{"formula": "AgNbPd2", "sg": "P4/mmm", "xc": "r2SCAN", "average atomic basin volume of niobium from Bader analysis [Å3]": 13.8, "average atomic basin volume of palladium from Bader analysis [Å3]": 17.2, "average atomic basin volume of silver from Bader analysis [Å3]": 16.3}
{"formula": "Sr2MnRh3Sb4", "sg": "P-4m2", "xc": "r2SCAN", "average atomic basin volume of strontium from Bader analysis [Å3]": 19.1, "average atomic basin volume of manganese from Bader analysis [Å3]": 15.5, "average atomic basin volume of rhodium from Bader analysis [Å3]": 22.8, "average atomic basin volume of antimony from Bader analysis [Å3]": 26.2}
{"formula": "12H-Ba6Na2O17Ru2V2", "xc": "r2SCAN", "average atomic basin volume of sodium from Bader analysis [Å3]": 7.3, "average atomic basin volume of barium from Bader analysis [Å3]": 23.5, "average atomic basin volume of ruthenium from Bader analysis [Å3]": 9.6, "average atomic basin volume of vanadium from Bader analysis [Å3]": 7.3, "average atomic basin volume of oxygen from Bader analysis [Å3]": 14.7}
{"formula": "Ag2MgSr2", "sg": "C2/m", "xc": "r2SCAN", "average atomic basin volume of strontium from Bader analysis [Å3]": 23.9, "average atomic basin volume of magnesium from Bader analysis [Å3]": 13.7, "average atomic basin volume of silver from Bader analysis [Å3]": 44.0}
{"formula": "Ta4InC2As", "sg": "P-6m2", "xc": "r2SCAN", "average atomic basin volume of tantalum from Bader analysis [Å3]": 13.5, "average atomic basin volume of indium from Bader analysis [Å3]": 23.0, "average atomic basin volume of carbon from Bader analysis [Å3]": 11.6, "average atomic basin volume of arsenic from Bader analysis [Å3]": 19.2}
{"formula": "Ag6InMg", "sg": "P4/mmm", "xc": "r2SCAN", "average atomic basin volume of magnesium from Bader analysis [Å3]": 6.3, "average atomic basin volume of silver from Bader analysis [Å3]": 19.8, "average atomic basin volume of indium from Bader analysis [Å3]": 18.2}
{"formula": "Ba2CoNpO6", "sg": "Fm-3m", "xc": "r²SCAN+U", "average atomic basin volume of barium from Bader analysis [Å3]": 22.3, "average atomic basin volume of cobalt from Bader analysis [Å3]": 9.0, "average atomic basin volume of neptunium from Bader analysis [Å3]": 13.4, "average atomic basin volume of oxygen from Bader analysis [Å3]": 13.1}
{"formula": "Ba3F2N2Sr", "sg": "Cm", "xc": "r2SCAN", "average atomic basin volume of barium from Bader analysis [Å3]": 27.1, "average atomic basin volume of strontium from Bader analysis [Å3]": 18.6, "average atomic basin volume of nitrogen from Bader analysis [Å3]": 20.5, "average atomic basin volume of fluorine from Bader analysis [Å3]": 17.0}
{"formula": "lithium calcium orthophosphate", "sg": "P31c", "xc": "r2SCAN", "average atomic basin volume of lithium from Bader analysis [Å3]": 3.0, "average atomic basin volume of calcium from Bader analysis [Å3]": 12.1, "average atomic basin volume of phosphorus from Bader analysis [Å3]": 2.8, "average atomic basin volume of oxygen from Bader analysis [Å3]": 15.8}
{"formula": "FeTe4V2", "sg": "C2/m", "xc": "r2SCAN", "average atomic basin volume of iron from Bader analysis [Å3]": 13.2, "average atomic basin volume of vanadium from Bader analysis [Å3]": 12.2, "average atomic basin volume of tellurium from Bader analysis [Å3]": 33.0}
{"formula": "Br8Hg2KRh", "sg": "P-1", "xc": "r²SCAN+rVV10", "average atomic basin volume of potassium from Bader analysis [Å3]": 22.3, "average atomic basin volume of mercury from Bader analysis [Å3]": 22.7, "average atomic basin volume of rhodium from Bader analysis [Å3]": 14.4, "average atomic basin volume of bromine from Bader analysis [Å3]": 33.7}
{"formula": "Ag3CaPd", "sg": "P2_1/m", "xc": "r2SCAN", "average atomic basin volume of calcium from Bader analysis [Å3]": 12.6, "average atomic basin volume of palladium from Bader analysis [Å3]": 20.7, "average atomic basin volume of silver from Bader analysis [Å3]": 20.4}
{"formula": "Ag6GeO8S", "sg": "I4_1/amd", "xc": "r2SCAN", "average atomic basin volume of silver from Bader analysis [Å3]": 18.1, "average atomic basin volume of germanium from Bader analysis [Å3]": 7.4, "average atomic basin volume of sulfur from Bader analysis [Å3]": 3.5, "average atomic basin volume of oxygen from Bader analysis [Å3]": 12.9}
{"formula": "F2GdSe2Y", "sg": "P4mm", "xc": "r2SCAN", "average atomic basin volume of gadolinium from Bader analysis [Å3]": 15.3, "average atomic basin volume of yttrium from Bader analysis [Å3]": 13.6, "average atomic basin volume of selenium from Bader analysis [Å3]": 27.6, "average atomic basin volume of fluorine from Bader analysis [Å3]": 11.9}
{"formula": "Bi3CaPd", "sg": "Amm2", "xc": "r²SCAN+rVV10", "average atomic basin volume of calcium from Bader analysis [Å3]": 15.4, "average atomic basin volume of palladium from Bader analysis [Å3]": 22.2, "average atomic basin volume of bismuth from Bader analysis [Å3]": 34.4}
{"formula": "Y4Ga3Sn", "sg": "Pmm2", "xc": "r2SCAN", "average atomic basin volume of yttrium from Bader analysis [Å3]": 18.1, "average atomic basin volume of gallium from Bader analysis [Å3]": 30.2, "average atomic basin volume of tin from Bader analysis [Å3]": 35.5}
{"formula": "NpO12Y6", "sg": "R-3", "xc": "r²SCAN+U", "average atomic basin volume of yttrium from Bader analysis [Å3]": 12.5, "average atomic basin volume of neptunium from Bader analysis [Å3]": 14.2, "average atomic basin volume of oxygen from Bader analysis [Å3]": 14.7}
{"formula": "C2In2Ti3V", "sg": "P3m1", "xc": "r2SCAN", "average atomic basin volume of titanium from Bader analysis [Å3]": 10.1, "average atomic basin volume of vanadium from Bader analysis [Å3]": 10.4, "average atomic basin volume of indium from Bader analysis [Å3]": 24.9, "average atomic basin volume of carbon from Bader analysis [Å3]": 13.1}
{"formula": "CuTe", "sg": "C2/m", "xc": "r2SCAN", "average atomic basin volume of copper from Bader analysis [Å3]": 14.3, "average atomic basin volume of tellurium from Bader analysis [Å3]": 32.4}
{"formula": "4H hexagonal perovskite BaCrO3", "xc": "r²SCAN+U", "average atomic basin volume of barium from Bader analysis [Å3]": 21.2, "average atomic basin volume of chromium from Bader analysis [Å3]": 6.8, "average atomic basin volume of oxygen from Bader analysis [Å3]": 12.1}
{"formula": "CaO2Tl2", "sg": "R-3m", "xc": "r²SCAN+rVV10", "average atomic basin volume of thallium from Bader analysis [Å3]": 27.3, "average atomic basin volume of calcium from Bader analysis [Å3]": 11.4, "average atomic basin volume of oxygen from Bader analysis [Å3]": 14.2}
{"formula": "CaGe2Mn3", "sg": "P6_3/mmc", "xc": "r2SCAN", "average atomic basin volume of calcium from Bader analysis [Å3]": 14.6, "average atomic basin volume of manganese from Bader analysis [Å3]": 14.7, "average atomic basin volume of germanium from Bader analysis [Å3]": 26.5}
{"formula": "Ce3InPt3Sn2", "sg": "Amm2", "xc": "r2SCAN", "average atomic basin volume of cerium from Bader analysis [Å3]": 20.6, "average atomic basin volume of platinum from Bader analysis [Å3]": 26.4, "average atomic basin volume of indium from Bader analysis [Å3]": 21.1, "average atomic basin volume of tin from Bader analysis [Å3]": 22.9}
{"formula": "Nb5Rh2V", "sg": "P-4m2", "xc": "r2SCAN", "average atomic basin volume of niobium from Bader analysis [Å3]": 15.4, "average atomic basin volume of vanadium from Bader analysis [Å3]": 12.2, "average atomic basin volume of rhodium from Bader analysis [Å3]": 21.3}
{"formula": "Cl5H11N3V", "sg": "Pnma", "xc": "r²SCAN+U+rVV10", "average atomic basin volume of vanadium from Bader analysis [Å3]": 9.2, "average atomic basin volume of nitrogen from Bader analysis [Å3]": 15.0, "average atomic basin volume of hydrogen from Bader analysis [Å3]": 3.0, "average atomic basin volume of chlorine from Bader analysis [Å3]": 30.1}
{"formula": "TaCoIr2", "sg": "P4/mmm", "xc": "r2SCAN", "average atomic basin volume of tantalum from Bader analysis [Å3]": 11.5, "average atomic basin volume of cobalt from Bader analysis [Å3]": 10.6, "average atomic basin volume of iridium from Bader analysis [Å3]": 17.1}
{"formula": "IrO6Sr2Zr", "sg": "I4/m", "xc": "r2SCAN", "average atomic basin volume of strontium from Bader analysis [Å3]": 16.2, "average atomic basin volume of zirconium from Bader analysis [Å3]": 9.7, "average atomic basin volume of iridium from Bader analysis [Å3]": 11.8, "average atomic basin volume of oxygen from Bader analysis [Å3]": 12.8}
{"formula": "AgCl5Zn2", "sg": "Cmcm", "xc": "r²SCAN+rVV10", "average atomic basin volume of silver from Bader analysis [Å3]": 23.1, "average atomic basin volume of zinc from Bader analysis [Å3]": 12.4, "average atomic basin volume of chlorine from Bader analysis [Å3]": 29.8}
{"formula": "O7P2V", "sg": "Fdd2", "xc": "r²SCAN+U", "average atomic basin volume of vanadium from Bader analysis [Å3]": 7.7, "average atomic basin volume of phosphorus from Bader analysis [Å3]": 2.8, "average atomic basin volume of oxygen from Bader analysis [Å3]": 16.4}
{"formula": "K3S6ScY2", "sg": "C2/m", "xc": "r²SCAN+rVV10", "average atomic basin volume of potassium from Bader analysis [Å3]": 20.4, "average atomic basin volume of yttrium from Bader analysis [Å3]": 14.4, "average atomic basin volume of scandium from Bader analysis [Å3]": 10.5, "average atomic basin volume of sulfur from Bader analysis [Å3]": 32.4}
{"formula": "InO4Ru", "sg": "P2_1/c", "xc": "r2SCAN", "average atomic basin volume of indium from Bader analysis [Å3]": 11.6, "average atomic basin volume of ruthenium from Bader analysis [Å3]": 9.9, "average atomic basin volume of oxygen from Bader analysis [Å3]": 12.2}
{"formula": "Ca2Ni2Zn15", "sg": "R-3m", "xc": "r2SCAN", "average atomic basin volume of calcium from Bader analysis [Å3]": 13.8, "average atomic basin volume of nickel from Bader analysis [Å3]": 14.6, "average atomic basin volume of zinc from Bader analysis [Å3]": 15.6}